Calculated properties

We ran PBEsol on HSE06 geometries on Ir on Al's site in α-Al2O3 (R-3c) (charge -3, spin 1/2, about C1 symmetry, nucleus: Al with 3 O at 1.79 to 1.81 Å, 2.34 Å from the atom with the most spin) (remark: this charge is never the stable one; the isotropic part lacks core polarization) and found that its isotropic ²⁷Al hyperfine coupling a is -7.31 MHz and its axial ²⁷Al hyperfine coupling b (A∥ = a + 2b) is 0.67 MHz.
When a Ga atom (bonded to 4 O; 3.92 Å from the defect) at interstitial H (charge -1; as a hydroxyl; nearest metals Zn at 2.6 Å, Zn at 2.7 Å, In at 3.0 Å, Ga at 3.5 Å and In at 3.8 Å) in a-InGaZnO4 at a low density of 4.75 g/cm³ is calculated with LAK on r2SCAN geometries (remark: such values missed their lab check; a learned potential made the glass; the structure isn't a minimum in HSE06; metals trap two of the electrons, and in HSE06 such forms are almost never as stable as charge +1; includes a lasting rearrangement of the glass; the sign means little, as η is near 1), the quadrupole coupling C_Q of ⁷¹Ga is 11.7 MHz.
When Al(OH)2(H2O)–PH2 + H3O⁺(aq) (Al–P acid hydrolysis, AlP cluster model) (extra explicit H2O: 3, etchant: 1 mol/L, reaction type: hydrolysis) is calculated with DLPNO-CCSD(T)/CBS//B3LYP-D4 plus ωB97M-V/SMD solvation (remark: this method missed its lab check; the change with temperature is unreliable; the metal has fewer neighbors than in many solids, so may react far more easily than its film; the metal may hold too few waters; ωB97M-V's barriers on metals are below measured ones), the log10 of the Eyring rate per bond in s⁻¹ (80 °C, 1 mol/L of etchant) is 5.8 and the log10 of the Eyring rate per bond in s⁻¹ (160 °C, 1 mol/L of etchant) is 5.1.
We ran PBEsol on HSE06 geometries on the Sr(Hf)–W(Hf) pair in monoclinic HfO2 (charge -1, spin 1/2, about C1 symmetry, nucleus: O with 1 W at 1.91 Å, 1 Hf at 2.07 Å and 1 Sr at 2.46 Å, 1.91 Å from the atom with the most spin) (remark: the sign means little, as η is near 1) and found that its quadrupole coupling eQVzz/h of ¹⁷O is -2.71 MHz.
When an O atom (in ClMoO2; bonded to Mo, and to Ga of the surface) of reacted MoO2Cl2 (split into ClMoO2 (on Ga and O) and Cl (on Ga)) on adsorbate-free β-Ga2O3(010) (coverage 0.73 × 10¹⁴ cm⁻²) is calculated with HSE06 ΔSCF on r2SCAN+rVV10 geometries (remark: not checked against measurements; the surface is metastable, as it has a lower form; other products may be lower), the core-level O 1s binding-energy shift (relative to O bonded to Mo in gaseous MoO2Cl2) is -1.41 eV.
We ran DFT-r2SCAN on a Ga atom (bonded to 4 O; 2.62 Å from the defect) at an O vacancy holding two H (charge 0; as two H on metals; the missing O was bonded to 3 Ga; nearest metals Ga at 1.9 Å, Ga at 2.3 Å, Ga at 2.7 Å, Ga at 3.0 Å and Ga at 3.3 Å) in non-crystalline In-Ga oxide of metal composition In:Ga = 1:2 (remark: not checked against measurements; a learned potential made the glass; includes a lasting rearrangement of the glass; with the core hole its sign may differ) and found that its initial-state Ga 1s binding-energy shift (relative to its element's mean in the defect-free film) is -0.25 eV and its initial-state Ga 1s binding-energy shift (relative to the same atom without the defect) is 0.07 eV.
When (Li, Hf) co-doped layered hexagonal AlN with 8.33% Li and 16.7% Hf on the cation sites, layers held flat (0 GPa, Al36Hf8Li4N48 quasirandom supercell, single configuration) is calculated with HSE06 on r2SCAN+rVV10 geometries (remark: not checked against measurements), the energy relative to the wurtzite phase is 96.8 meV per formula unit.
When CH3CH2OH* + Cl* → CH3CH2O* + HCl* over Mo(110) at an Cl precoverage of 8.0 per nm² (lateral cell area: 1.12 nm²) is calculated with rev-vdW-DF2 (remark: this method missed its lab check on clean surfaces' barriers; the barrier may be too high, as the path starts above the reactants' lowest state; the layer rearranges into a higher form than its reference, and a lower one may exist; it binds differently on the clean surface), the energy of the transition state less that on the clean surface, both relative to the gas is 1.49 eV.
When the second transition state in the aqueous cleavage of the Si-Si bond of SiH3-SiH3 (a cluster model of silicon) by HF (4 further explicit waters, etchant at 1 mol/L, associative path; at this point: Si-Si breaks and H transfer) is calculated with ωB97M-V/SMD//B3LYP-D4 (remark: a structure keeps a stray imaginary mode), the Si-Si Wiberg bond order (bond to the leaving group) is 0.16, the intrinsic atomic orbital charge on the central Si is 1.01 e and the intrinsic atomic orbital charge on the leaving Si is -0.11 e.
When an O atom (bonded to 2 In, 1 Ga and 1 Zn; 2.60 Å from the defect) at an O vacancy with one H 5.5 Å away (charge +1; as H on metal; the missing O was bonded to 1 In and 2 Ga; the metals nearest to the vacant site are Ga at 1.8 Å, Ga at 2.1 Å, In at 2.3 Å, Ga at 2.8 Å and Ga at 3.3 Å) in amorphous indium gallium zinc oxide with an atomic ratio of In:Ga:Zn = 2:3:1 is calculated with DFT-r2SCAN (remark: not checked against measurements; a learned potential made the glass; without the cell's charged background, about 0.2 eV higher per unit of positive charge; with the core hole its sign may differ), the initial-state O 1s binding-energy shift (relative to its element's mean in the defect-free film) is 0.32 eV and the initial-state O 1s binding-energy shift (relative to the same atom without the defect) is 0.06 eV.
We ran DFT-r2SCAN on a N3≡Ga• dangling bond near the SiO2/GaN polar-face interfaces (0.7 Å into the GaN from interface 1, the Ga face, (0001), of GaN against SiO2, total charge 0, reaction: Ga-Cl + H2O → Ga-OH + HCl) (remark: one path at one site in one model; not checked against measurements) and found that its forward barrier is 2.01 eV, its reverse barrier is 0.39 eV and its reaction energy (final less initial state) is 1.62 eV.
We ran rev-vdW-DF2 on an ordered monolayer of the phosphonic acid C4H11O3P (R-PO(OH)2 → RPO3H* + ½ H2, R = butyl) on bare Pt(111) (3.75 molecules per nm², 1 per cell) (remark: this kind of calculation missed its lab check) and found that its monolayer thickness (from the uncoated surface's top atom to the molecules', not counting H) is 6.2 Å.